DFT results

At the HSE06@PBE level, KLiTa₂O₆ (potassium lithium tantalum oxide) in R3, No. 146 shows a calculated smallest direct gap of 4.515 eV.